Simulation summary

MgS (magnesium sulfide) (space group P63mc, #186)
functional: DFT-PBE
ρ: 2.025 g cm⁻³
average nearest-neighbor distance: 2.466 Å
unit-cell parameter a: 4.036 Å
c-axis lattice parameter: 19.66 Å
⟨dNN⟩ (Mg site, 4-fold coordination): 2.467 Å
measured: MgS (cubic, Fm-3m): density 2.68 g/cm³ (298 K)

AgCl (silver chloride) (space group P63mc, #186)
functional: DFT-PBEsol
ρ: 4.680 g cm⁻³
average nearest-neighbor distance: 2.541 Å
unit-cell parameter a: 4.195 Å
c-axis lattice parameter: 6.675 Å
⟨dNN⟩ (Cl site, 4-fold coordination): 2.548 Å
measured: AgCl (cerargyrite, Fm-3m): density 5.56 g/cm³ (given as specific gravity)

ZrMo3Fe3Si6 (space group Cmm2, #35)
functional: DFT-PBE
remark: not the ground state
ρ: 6.330 g cm⁻³
average nearest-neighbor distance: 2.512 Å
unit-cell parameter a: 5.107 Å
b: 9.038 Å
c-axis lattice parameter: 8.128 Å
Si-site bond distance averaged over the first neighbor shell: 2.587 Å

BaSiF6 (barium fluorosilicate) (space group P2/m, #10)
functional: DFT-r2SCAN
ρ: 4.225 g cm⁻³
average nearest-neighbor distance: 1.985 Å
unit-cell parameter a: 4.622 Å
b: 3.454 Å
c-axis lattice parameter: 7.001 Å
conventional unit cell angle β: 100.8 °
measured: BaSiF6 (rhombohedral, R-3m): density 4.29 g/cm³

V7WCN5 (space group Amm2, #38)
functional: DFT-PBE
ρ: 7.387 g cm⁻³
average nearest-neighbor distance: 2.021 Å
unit-cell parameter a: 5.870 Å
b: 5.830 Å
c-axis lattice parameter: 8.177 Å
V-site bond distance averaged over the first neighbor shell: 2.053 Å

AlPt (space group R-3m)
functional: DFT-PBE
ρ: 12.18 g cm⁻³
average nearest-neighbor distance: 2.643 Å
unit-cell parameter a: 2.935 Å
c-axis lattice parameter: 12.18 Å
⟨dNN⟩ (Al site, 12-fold coordination): 2.789 Å
measured: AlPt (P213): density 12.8 g/cm³ (X-ray)

MoReS4 (space group P-6m2, #187)
functional: rev-vdW-DF2
ρ: 6.430 g cm⁻³
average nearest-neighbor distance: 2.409 Å
unit-cell parameter a: 3.175 Å
c-axis lattice parameter: 12.14 Å
⟨dNN⟩ (S site, 3-fold coordination): 2.409 Å

ZrTa3Si4 (space group Pmmm, #47)
functional: DFT-r2SCAN
ρ: 9.541 g cm⁻³
average nearest-neighbor distance: 2.621 Å
unit-cell parameter a: 3.597 Å
b: 3.794 Å
c-axis lattice parameter: 9.520 Å
⟨dNN⟩ (Zr site, 12-fold coordination): 2.875 Å